First-principles data

In experiments on Cu2HgGeS4 (high-temperature orthorhombic, Pmn21), the band gap is 1.6 eV.
Task: estimate the HSE06 result for stannite Cu2HgGeS4 (space group I-42m).
Answer: calculated band gap 1.2 eV

Task: estimate the HSE06 result for the Mo-Ag-Ga compound MoAgGa2 (space group P4/mmm).
Answer: calculated band gap 0.0 eV

As measured, GeS (orthorhombic, Pnma) has a band gap of 1.65 eV (direct).
Q: What does ωB97X give for GeS (space group R-3m)?
A: The calculated band gap is 3.7 eV.

Task: estimate the HSE06+D3(BJ) result for Hg4Br5ClI2 (space group Fmm2).
Answer: calculated band gap 2.0 eV